DFT results

PBEsol on HSE06 geometries gives zinc at the yttrium position in bixbyite Y<sub>2</sub>O<sub>3</sub> (charge +2, spin 3/2, on the Y site with 6 O at a mean 2.28 Å, about C3 symmetry, nucleus: Y with 6 O at 2.20 to 2.39 Å, 2.39 Å from the atom with the most spin, mean of 3 alike) (remark: a lower, rearranged state exists; the ground state is unsure; the isotropic part lacks core polarization) an isotropic ⁸⁹Y hyperfine coupling a of 2.24 MHz and an axial ⁸⁹Y hyperfine coupling b (A∥ = a + 2b) of -0.41 MHz.